DFT results

PBEsol run on ordered In0.625Al0.375As0.25Sb0.75 (space group Pm), Se_As center (next to 3 Al and 1 In), 1 in every 4 substituted (remark: doubtful) finished: energy of substitution = -0.05 eV
PBEsol run on Na4BeAlSi4O12Cl (space group I-4), Ca substituting for Na, 1 in 8 finished: calculated largest Eg near the Fermi energy = 4.488 eV, calculated HOMO-LUMO gap = 0.000 eV